Simulation summary

formula, space group, system, method, remark, result
clean Si(100)-p(2×2) (buckled dimers) + 0.8 HF/nm², -, "recoil ejection of F from the surface, T = 0 K, cell area A = 1.18 nm², outward recoil ⊥ surface, outermost F bound to 1 surface Si", HSE06 on r2SCAN geometries, the same calculation in r2SCAN missed its lab check on differences between elements' cohesive energies, single-point removal energy of neutral F with no geometry optimization 5.70 eV
NiCl2(10-14), -, "reaction Ni(NH3)* + 2 Cl* → Ni vacancy + NiCl2(NH3)(g) at a top Ni atom (originally bonded to 5 Cl), 1.44 nm² cell", rev-vdW-DF2//r2SCAN+rVV10, not checked against measurements, energy required for desorption of the etch product 2.84 eV
cubic Al, "Fm-3m, no. 225", "W-O pair (W on Al's site and interstitial O), 108 atoms in the defect-free supercell", PBEsol on rescaled r2SCAN geometries, "not checked against measurements; takes r2SCAN's k-mesh correction, which is too large for this functional; may not be converged with the k-mesh", Eb of the most stable configuration found (Eb > 0 for attraction) 0.083 eV
surface step NH3* + Br* → NH2* + HBr* on the (111) face of molybdenum, -, -, optB88-vdW//rev-vdW-DF2, not checked against measurements, reaction energy for separately adsorbed reactants and products 1.80 eV
"Sn adatom on a free-standing graphene sheet with a C monovacancy edged by 3 N dopants, one on each rim site", -, transition state for permeation through the layer, r2SCAN+rVV10, -, out-of-plane distance from the center plane of the sheet 0.17 Å; net atomic charge of Sn from Bader analysis 1.83 e; Sn magnetic moment (Hirshfeld) 0.04 μB; total magnetization 1 μB; shortest Sn-C distance 2.00 Å; shortest Sn-N distance 2.01 Å
wurtzite AlN co-doped with Ga (16.7% of cation sites) and Lu (16.7% of cation sites), -, "stress-free, Al32Ga8Lu8N48 SQS supercell, one configuration", HSE, not checked against measurements, cell parameter a 3.224 Å; cell length c 5.091 Å
gas-phase reaction SiF(OH)3 → SiF(OH)2 + OH, -, -, a collision-limit estimate on r2SCAN-D4//PBE0-D3(BJ), not checked against measurements, log₁₀ of the upper-bound high-pressure-limit rate coefficient in s⁻¹ at 200 °C -42.1; log₁₀ of the upper-bound high-pressure-limit rate coefficient in s⁻¹ at 300 °C -31.5; log₁₀ of the upper-bound high-pressure-limit rate coefficient in s⁻¹ at 400 °C -24.1
pair of neutral Kr atoms in vacuum, -, "ΔE = E_pair − ΣE_atom, lowest electronic state identified", scalar-relativistic r2SCAN, this method missed its lab check on noble gases' repulsion below 80 eV, pair interaction energy at an interatomic distance of 0.7 Å 659.9 eV; pair interaction energy at an interatomic distance of 0.8 Å 410.8 eV; pair interaction energy at an interatomic distance of 0.9 Å 271.3 eV; pair interaction energy at an interatomic distance of 1 Å 185.4 eV; pair interaction energy at an interatomic distance of 1.1 Å 128.5 eV; pair interaction energy at an interatomic distance of 1.2 Å 90.43 eV
gas-phase reaction SiBr2I2 → SiBr2I + I, -, -, r2SCAN-D4//PBE0-D3(BJ), -, ΔH_rxn at 298 K 262.7 kJ/mol
"aluminum-doped monoclinic Hf0.5Zr0.5O2, S.G. P21/c, 6.25% cation-site doping, O-site vacancies 1.56% compensating and 1.56% uncompensated", -, "stress-free, Hf15Zr15Al2O62 SQS supercell, one configuration", r2SCAN+rVV10, -, effective coordination number around O 3.3; average bond length lav of O 2.113 Å
Al(CH3CH(CH2)CH3)3 on Al-terminated Al3Ta(110), -, -, rev-vdW-DF2, "some starts fell apart, so it may be short-lived", zero-point energy change on adsorption (ΔZPE) 0.01 eV; total net Bader charge summed over the adsorbate atoms -0.55 e; ΔΦ upon adsorption (1 adsorbate per 1.86 nm²) -0.18 eV; highest harmonic vibrational frequency of the adsorbate 3014 1/cm
SiO2/4H-SiC stack with (0001) and (000-1) interfaces, -, "interstitial H (charge +1; 0.6 Å into the amorphous SiO2 from the interface at the Si face (0001) of 4H-SiC; nearest its centre are H at 0.0 Å, Si at 1.5 Å and H at 1.9 Å) in a stack", PBEsol on HSE06 geometries, atoms' shifts narrowly missed their lab check; one small model of the interface, "initial-state contribution to the defect-induced Si 2p binding-energy shift of an atom 1.5 Å from the defect's center 0.21 eV; initial-state contribution to the defect-induced Si 2p binding-energy shift of an atom 2.6 Å from the defect's center 0.37 eV; initial-state contribution to the defect-induced C 1s binding-energy shift of an atom 2.6 Å from the defect's center 1.25 eV; average initial-state O 1s BE shift due to the defect for 2 atoms 2.7 Å from its center 0.32 eV; initial-state contribution to the defect-induced C 1s binding-energy shift ΔEB, averaged over 2 atoms 2.7 Å from the defect center (algebraically lower of 2 distinct shifts at that distance) 0.17 eV; defect-induced ΔEB(C 1s) (initial state, one atom 2.7 Å from the defect center, higher of 2 distinct values there) 2.93 eV"
"bare CoSi2(111), ending in a Si-Co-Si trilayer", -, "C atom (in C2H6N; bonded to 3 H and N; one of 2 alike) of reacted Ta(NMe2)5 (split into C8H24N4Ta (on Co and Si) and C2H6N (on Si)), coverage 0.91 per nm²", r2SCAN+rVV10, other products may be lower, length of the shortest carbon–hydrogen bond 1.09 Å; C-H bond length (max) 1.10 Å; bond distance R(C–N) 1.45 Å; vertical distance above the highest heavy atom of the adsorbate-free surface 2.5 Å
"Y-doped, O-deficient Pca2_1 HfO2 with Y on 6.25% of cation sites and O vacancies on 1.56% (charge-compensating) plus 3.12% (uncompensated) of the O sites", -, "stress-free, Hf30Y2O61 SQS supercell, one configuration", HSE, not checked against measurements; an electronic state is unsure, polycrystalline bulk modulus in the Hill approximation 207 GPa; VRH shear modulus 106 GPa
reaction Ru(EtCp)(dmpd)* → Ru(cyclo[C(CHCH3)CHCHCHCH])(dmpd)* + H* on Ru(0001) precovered with 7.5 NH per nm², -, "1.59 nm² cell, dmpd: 2,4-dimethylpentadienyl", RPBE//rev-vdW-DF2, "the reactant is unbound in this method, so this means little", transition-state energy relative to the adsorbed reactant 1.60 eV
clean α-Al2O3(0001), -, "C atom (in CH3Al; bonded to 3 H and Al) of reacted AlHMe2 (split into CH3Al (on O), H (on Al) and CH3 (on Al)), surface coverage 0.73 nm⁻²", r2SCAN ΔSCF on r2SCAN+rVV10 geometries, not checked against measurements; other products may be lower, core-level C 1s binding-energy shift (relative to C bonded to 3 H and Al in gaseous AlHMe2) -1.57 eV; initial-state part of the C 1s shift (relative to C bonded to 3 H and Al in gaseous AlHMe2) -0.64 eV; final-state (screening) part of the C 1s shift (relative to C bonded to 3 H and Al in gaseous AlHMe2) -0.93 eV
gas-phase dissociative electron attachment e⁻ + RuCp(SiH3)(CO) → Ru(SiH3)(CO) + Cp⁻, -, -, PBE0-D3(BJ)//ωB97X-D3(BJ), not checked against measurements, thermodynamic threshold energy at 0 K 2.43 eV
clean (10-10)-oriented AlN surface, -, "Si atom (bonded to H and 3 N) of intact adsorbed SiH(NMe2)3, surface coverage 1.08 nm⁻²", r2SCAN ΔSCF on r2SCAN+rVV10 geometries, "not checked against measurements; at best metastable, as a reacted form is lower", core-level Si 2p3/2 binding-energy shift (relative to Si bonded to H and 3 N in gaseous SiH(NMe2)3) 1.44 eV; initial-state part of the Si 2p3/2 shift (relative to Si bonded to H and 3 N in gaseous SiH(NMe2)3) 2.66 eV; final-state (screening) part of the Si 2p3/2 shift (relative to Si bonded to H and 3 N in gaseous SiH(NMe2)3) -1.22 eV
an extra Sn atom in amorphous InGaZnO4, -, "charge +4, mean over cells", r²SCAN, a learned potential made the glass, Bader charge of Sn in the initial-state minimum before the hop 2.53 e; initial-state total magnetic moment for migration 0 μB; closest-atom distance from Sn at the starting site for migration 1.96 Å; glass strain energy at the initial minimum of the migration path 7.43 eV
monoclinic GaInO4Zn, "P2/m, no. 10", "S at the O position, cations ordered, O site, first shell of 2 Ga + 2 Zn with mean distance 1.99 Å, m_tot = 1 μB at q = +3 and 0 μB at q = +2, metastable (not lowest-energy) state at q = +3", HSE, "one charge is never the lowest (negative U); an unsure charge correction; such barriers missed their lab check, and real ones can be far lower", "classical barrier for electron capture at charge state +3 (configuration-coordinate diagram) 1.06 eV; Marcus-theory energy barrier to electron capture, initial charge +3 0.97 eV; Eb,p (classical, CC diagram, q = +2 before capture) 0.18 eV; Marcus activation energy for hole capture by the defect in charge state +2 0.17 eV"
monoclinic Ga2O3, -, "As at the O position, O sublattice position coordinated by 3 Ga atoms, mean separation 1.91 Å, total spin magnetization 1 μB (charge state +2), 0 μB (charge state +1), metastable state of the +1 defect", HSE, one charge is never the lowest (negative U); the host also self-traps holes; such energies were too low in their lab check, "vertical optical emission energy, defect to valence band, charge +1 before capture 1.12 eV; vertical optical transition energy for hole ionization at q = +2 3.31 eV"
gas-phase reaction cyclo[C(CH2CH3)CH2CH2CH2CH] → cyclo[C(CH2)CH2CH2CH2CH] + CH3, -, -, rev-vdW-DF2//PBE0-D3(BJ), -, ΔH_rxn at 298 K 300.5 kJ/mol
Nb(100) substrate with a pseudomorphic Zn coating, -, -, RPBE, the same calculation in r2SCAN+rVV10 missed its lab check on wetting, "layer 1 addition energy per atom, relative to the equilibrium bulk metal (negative: wets) -0.75 eV; ΔE per atom for adding monolayer 2 from unstrained bulk metal -0.03 eV; ΔE per atom for adding monolayer 3 from unstrained bulk metal -0.03 eV; first-monolayer wetting energy per unit area relative to the bulk metal (negative = wetting) -1.09 J/m^2; first-layer binding energy per atom with respect to isolated gas-phase atoms (positive if bound) 1.49 eV; first-monolayer subsurface energy relative to the surface overlayer, per atom (negative if burial is favoured) 1.27 eV"
amorphous In-Ga-Zn-O (In:Ga:Zn = 2:1:1), -, "O atom (bonded to 1 In, 1 Ga and 1 Zn; 3.11 Å from the defect) at an O vacancy holding one H (charge +1; as H on metal; the missing O was bonded to 3 In and 1 Zn; nearest metals In at 1.9 Å, In at 2.2 Å, In at 2.3 Å, Ga at 3.5 Å and Zn at 3.5 Å)", r²SCAN, "not checked against measurements; a learned potential made the glass; includes a lasting rearrangement of the glass; without the cell's charged background, about 0.2 eV higher per unit of positive charge; with the core hole its sign may differ", initial-state O 1s core-level shift (CLS) from the mean O binding energy in the defect-free film -0.32 eV; initial-state oxygen 1s core-electron binding energy minus that of the same atom without the defect 0.05 eV
InAs, F-43m, "coherent twin boundary on (111), a rotation twin, with 10×10²⁰ free holes per cm³", PBEsol on r2SCAN geometries, not checked against measurements, fault energy per unit area 15.6 mJ/m²
amorphous In-Ga-Zn-O (In:Ga:Zn = 5:1:3), -, "O atom (of a hydroxyl; neighbours In at 2.21 Å (which has 6 O), In at 2.25 Å (5 O), In at 2.37 Å (6 O); H at 1.000 Å; 1.0 Å from the defect) at interstitial H (charge +1; as a hydroxyl; nearest metals Zn at 2.3 Å, In at 2.6 Å, In at 2.7 Å, In at 2.8 Å and In at 2.9 Å)", LAK with a full core hole on r2SCAN geometries, such values missed their lab check; a learned potential made the glass, defect-induced shift of the same atom's O K-edge onset 1.51 eV; shift of the intensity-weighted mean energy of the O K-edge absorption vs. the same atom with the defect absent 1.20 eV
EuGe2-type CaSi2, -, r2SCAN-relaxed structure, HSE06 + Boltzmann transport with a constant relaxation time, the same calculation in r2SCAN missed its lab check on Hall coefficients for a constant mean free path; the mean Hall coefficient's sign depends on the scattering that is assumed, low-field Hall coefficient R0 for H ∥ a at T = 295 K 2.25 ×10⁻¹⁰ m³/C; ordinary weak-field Hall coefficient at 295 K with the field along the c axis (negative for electron-like carriers) -9.55 ×10⁻¹⁰ m³/C; direction-averaged ordinary low-field Hall coefficient RH at 295 K (negative for electrons) -1.69 ×10⁻¹⁰ m³/C
diamond(111) with each topmost C atom bonded to one H atom, -, "cell's unreacted C-H bonds (12, held in place) around the step C-H* + SiMe3(NMe2) → C-SiMe3* + HNMe2, lateral cell size 0.9 nm²", PBEsol Born charges, "not checked against measurements; rough, from few k-points", total IR absorption intensity of these bonds' stretches in the step's initial state (E-field along the surface normal) 153 km/mol
the product complex of the gas-phase ligand exchange ScCl3 + Al(N(CH3)2)3 → Sc(N(CH3)2)Cl2 + Al(N(CH3)2)2Cl, -, singlet, PW6B95-D3(BJ)//ωB97X-D3(BJ), not checked against measurements, ΔH(298 K) relative to separated reactants -253.0 kJ/mol
Si-Si bond cleavage in Si(SiH3)F2-SiH3 (a cluster model of silicon) by HF in aqueous solution, -, "associative pathway, 3 additional explicit waters, etchant concentration 1 mol/L", B3LYP-D4/C-PCM, this method missed its lab check, free energy difference at 25 °C between the two points that fix the ωB97M-V barrier (upper minus lower) 95.9 kJ/mol
wurtzite CoO(0001) with 5.7 bridging OH per nm² (a model of cobalt's native oxide), -, "reaction O-H* + HfCl4 → O-HfCl3* + HCl at a full inhibitor layer of butanethiol (bound by BuSH + OH* → C4H9S* + H2O; 5.7 per nm²), less one molecule per cell,, 1.40 nm² cell", HSE06-D3(BJ)//r2SCAN+rVV10, not checked against measurements, "reaction energy including product desorption, relative to the separated reactants -0.20 eV"
GaN, -, "Fe interstitial, energetically preferred configuration in each charge state", HSEsol, not checked against measurements, "relaxation volume at charge +3, Fermi level at the top of the valence band 14.2 Å³; defect relaxation volume in charge state +3 at EF = E_CBM 31.9 Å³; strain derivative of the defect formation energy, dE_f/dε, for biaxial tension in the (001) plane, q = +3, EF at the VBM -382 meV/%; dE^f/dε under [100] uniaxial tension, charge state +3, EF = EV -128 meV/%"